DFT results

Y₃Zn₂Si₄ [C2/m], (110) slab, 11.3 Å film
functional: DFT (PBEsol)
density of states within about 0.2 eV of the Fermi level: 0.426 states/eV per atom

Hf3Ir2RhAl3 [P-62m]
functional: HISS
density of states within about 0.2 eV of the Fermi level: 0.353 states/eV per atom